When HBr adsorbed on bare Co(0001) (coverage 1.19 per nm², intact) is calculated with rev-vdW-DF2 (remark: at best metastable, as a reacted form is lower in r2SCAN+rVV10), the d_min(Br_ads-Co_surf) is 2.62 Å.